Computed values

PBEsol gives a neutral fluorine vacancy defect in BaV2F6 (#162) (27-site supercell, all Δμ = 0 relative to the elemental phases) (remark: not the ground state) a formation energy E_f of 5.63 eV. SevenNet-l3i5 (machine-learned potential) predicts that a neutral phosphorus vacancy defect (site 3 of 3) in Mg5P8 (#12) (supercell size: 26 atoms, chemical potential limit: P-rich) has a formation energy E_f of 0.90 eV. HSE06 gives a neutral cobalt antisite on the chromium site in InCr4CoSe8 (#216) (28-site supercell, all Δμ = 0 relative to the elemental phases) (remark: doubtful: it includes the strain energy of another functional's geometry) a formation energy E_f of 0.62 eV. r2SCAN gives neutral interstitial sulfur in Cd7HgS7Se (#160) (48-site supercell, all Δμ = 0 relative to the elemental phases) a formation energy E_f of 1.33 eV.